Calculated properties

[TM] η-Cu2OTi4, In dopant on a Cu site, substitution level 1/8: density of states within about 0.4 eV of the Fermi energy = 0.863 states/eV per atom, spin polarisation near the Fermi level = -6.06 %, total spin moment per cell = 2.399 μB, highest spin magnetic moment among all atomic sites = 0.291 μB
[r²SCAN+D4] CuF6Sb (space group P-31c, no. 163), Cd dopant on a Cu site, substitution level 1/6: density of states within about 0.4 eV of the Fermi energy = 0.158 states/eV per atom
[LDA] intermetallic Hf4Pd (space group I4/mmm, no. 139), Mo dopant on a Hf site (13-fold site), substitution level 1/20: density of states within about 0.4 eV of the Fermi energy = 1.018 states/eV per atom
[optB86b-vdW] hafnium silicide (HfSi2) (space group C2/c, no. 15), In dopant on a Hf site, substitution level 1/10: density of states within about 0.4 eV of the Fermi energy = 0.288 states/eV per atom